formula, space group, case, theory, work function [eV]
lanthanum silicide La5Si3, "I4/mcm, No. 140", (0 0 1)-oriented surface, DFT-PBE, 3.1
intermetallic Lu2Ir2Bi (0 0 1) surface, "I4/mmm, No. 139", -, r²SCAN+rVV10, 4.9
intermetallic CaAuSn (1 1 0) surface, "F-43m, No. 216", -, DFT-r2SCAN, 3.4
intermetallic BaAg (1 0 1) surface, "Pnma, No. 62", -, DFT-r2SCAN, 2.2
intermetallic YAu2 (1 1 0) surface, "I4/mmm, No. 139", -, r²SCAN+rVV10, 3.8
calcium copper antimonide CaCuSb, "P63/mmc, No. 194", (10-12)-oriented surface, DFT-PBE, 3.5
NiPtGe, Pnma, "(210) surface, no spin", DFT-r2SCAN, 5.0
intermetallic CsBaPtAu (0 0 1) surface, "P21/m, No. 11", -, DFT-PBE, 1.6